Computed values

When neutral $\mathrm{Ru_{Cu}}$ in rhombohedral Al$_4$CuRu (R$\bar{3}$m) (24-atom cell) is calculated with LDA, the N(E) within ~0.4 eV of E$_F$ is 0.448 states/eV per atom.